Computed values

compound	symmetry	case	method	remark	result	measured
ScRuFe$_{2}$O$_{6}$	R3, #146	sheared by +1.5% between the [0001] and [11$\bar{2}$0] axes	DFT (PBEsol)	-	⟨d$_{NN}$⟩ 1.948 Å; shortest O–neighbor distance in the first coordination shell 1.897 Å; longest O–X distance (X = first-shell neighbor) 2.184 Å	-
Ge$_{3}$Si$_{3}$N$_{8}$	Pm, #6	(010) biaxial strain, ε = +1.6%	DFT (PBEsol)	-	mean atomic volume 11.7 A^3/atom	-
MoSeTe	P$\bar{6}$m2, #187	-	r2SCAN meta-GGA	-	computed E$_{g}$ 0.67 eV	-
WSeTe	-	2D form, biaxially strained in plane by +2.4%	HSE06@PBE	-	computed E$_{g}$ 1.50 eV	-
CdS	P6$_{3}$/mmc, #194	-	DFT (PBE)	-	E$_{form}$ -0.46 eV/atom	CdS (P63mc): formation enthalpy -144 kJ/mol (298 K)
Ag3Cu3Al2	R-3m	-	EAM (force field)	without LO-TO splitting	highest optical phonon frequency at Γ 242 cm⁻¹	-
CdMg3O4	Cm	+5.4% shear strain between [010] and [001]	revPBE	-	computed minimum vertical band gap 1.873 eV	-
MgS	F-43m	+1.5% uniaxial strain along [111]	HSE06@PBE	-	computed minimum vertical band gap 4.379 eV	-
Sr3MgO4	P4/mmm	-	DFT (PBEsol)	-	B$_{0}$ 96 GPa	-
LaIrSi$_{3}$	I4mm, #107	(001) biaxial strain, ε = -1%	r2SCAN meta-GGA	-	lowest q = 0 optical phonon frequency ν$_{opt}$ (minus sign if imaginary) 118.0 cm⁻¹	-
Pb$_{2}$Zn$_{2}$TeSe$_{3}$	Fmm2, #42	-	PET-OMat-S (machine-learned potential)	without LO-TO splitting	highest optical phonon frequency at Γ 178 cm⁻¹	-
GaSc$_{3}$N$_{4}$	P$\bar{4}$3m, #215	-	DFT (PBE)	-	average electron effective mass 0.35 mₑ	-
LiHg$_{2}$Si$_{2}$	P4/mbm, #127	-	r2SCAN meta-GGA	-	computed E$_{g}$ 0.00 eV	-
LiInCl2	P4/mmm	on the lattice of LiAgCl2	HSE06 hybrid DFT	-	computed minimum vertical band gap 3.138 eV	-
Co$_{2}$Si	P6$_{3}$/mmc, #194	-	DFT (PBE)	doubtful	E$_{form}$ -0.38 eV/atom	Co2Si (Co2Si type, orthorhombic, Pnma): formation enthalpy -27.6 kcal/mol
V4CdO8	C2/m	-	r2SCAN meta-GGA	-	maximum atom-resolved spin moment 1.790 μB	-